With RPBE, we obtain for S replacing Ni at the (011) twin boundary in NiSi with the MnP structure (0.66 nm² per solute atom) (remark: not checked against measurements) an E_seg,min (from a substitutional site in bulk NiSi, negative if bound) of -0.25 eV.